Calculated properties

Ni2GeO4 (space group Fd-3m) (gap: own, wavelength: 413, thickness: 200) was studied in r²SCAN+U with independent particles and r²SCAN+U's gap, where its α at λ = 413 nm equals 0.02 per μm, its theoretical maximum solar cell efficiency for a film 200 nm thick equals 0.4 %, its ε∞ (IPA) equals 4.30 and its V-number equals 20.5.